Calculated properties

| compound | symmetry | theory | remark | energy of formation [eV/atom] | observed |
|---|---|---|---|---|---|
| ScCu5 | P6/mmm | WC | - | -0.13 | - |
| CaMgSn | F-43m | PET-OMAD-S (machine-learned potential) | - | -0.49 | - |
| Co2InGe2 | P-3m1 | SCAN | - | -0.01 | - |
| SnGe₃ | Cmcm | LDA | doubtful: it includes the strain energy of another functional's geometry | 0.03 | - |
| HfNi₂Cu | I4/mmm | r²SCAN | - | -0.34 | - |
| BeCd₂S₂Se | Imm2 | r²SCAN | - | -0.81 | - |
| W₂Sn₂SSe₇ | P3m1 | r2SCAN+rVV10 | - | -0.30 | - |
| BAl₂P₂As | I-4m2 | PBEsol+D3(BJ) | - | -0.18 | - |
| Zr₂ZnAl₃ | R-3m | SCAN | doubtful: it includes the strain energy of another functional's geometry | -0.60 | - |
| LaAgAlIn | F-43m | vdW-DF3-opt2 | - | -0.31 | - |
| ZrPdGa | P-6m2 | GGA-PBEsol | - | -0.77 | - |
| NbZr₄Zn₃ | P4/mmm | GGA-PBEsol | - | -0.20 | - |
| Ga₂AlBP₄ | R3m | HSE06 | - | -0.36 | - |
| LaGaSe₂ | Pmn2₁ | AM05 | - | -1.37 | - |
| Ag₃VTe₄ | P-43m | TM | - | -0.06 | - |
| Sn₃SSe₅ | R3 | rVV10 | - | -0.33 | - |
| CGe2Pb4Si | I-42m | HSE06 | - | 0.69 | - |
| NaAlH₄ | Cmcm | MS1 | - | -0.25 | NaAlH4 (I41/a): formation enthalpy = -115.5 kJ/mol, or -0.1995 eV/atom (298 K) |
| MgLa2HfO6 | R3 | GGA-PBEsol | - | -3.38 | - |
| ScZrNi₂ | Fm-3m | HSE06 | doubtful: it includes the strain energy of another functional's geometry | -0.41 | - |
| Rh₃PdPt₂O₆ | C2/m | GGA-PBEsol | - | -0.58 | - |
| Y₃Hg₂Ga | P4/mmm | LDA | - | -0.65 | - |
| CaAu₂Ge₂ | I4/mmm | r²SCAN | - | -0.46 | - |
| KIn₂ClBr₂ | I4/mmm | PET-MAD-S 1.6 (machine-learned potential) | - | -1.27 | - |